DFT results

| Crystal | Symmetry | System | Functional | net spin magnetisation per cell [Bohr magnetons] | Maximum local spin moment [Bohr magnetons] |
|---|---|---|---|---|---|
| F6 Ge1 Tl2 | Fm-3m | O(F) defect, site fraction 1/24 | r2SCAN meta-GGA | 1 | 0.533 |